1. Si: silicon with 2 Si removed, in charge state −1, structure 7d6bc2: r²SCAN energy from the start -1.15 eV
2. HfO2: monoclinic HfO2 with 3 H added, in charge state +1, structure 283c1d: r²SCAN energy from the start -1.40 eV
3. SiO2: α-quartz with 1 N, 2 Na and 2 H added, and 1 O removed, in charge state +1, structure c52764: PBEsol energy from the start -1.53 eV
4. SiC: 4H-SiC with 2 C and 3 O added, in charge state −1, structure fe5ef5: PBEsol energy from the start 2.73 eV
5. C: diamond with 4 H added, in charge state −1, structure 424332: PBEsol energy from the start -0.75 eV
6. GaN: the GaN(10−10) surface with 1 Mg and 1 O added, structure db3e25: PBEsol energy from the start -1.36 eV
7. AlN: AlN with 2 O added and 3 N removed, in charge state +2, structure f0d796: PBEsol energy from the start -1.21 eV